ωB97X-D3(BJ) gives gaseous Hf(OMe)4(OMe2)⁺ (doublet, rearranged, cation of: (dimethyl ether)tetramethoxohafnium) a shortest d(Hf–O) of 1.911 angstrom.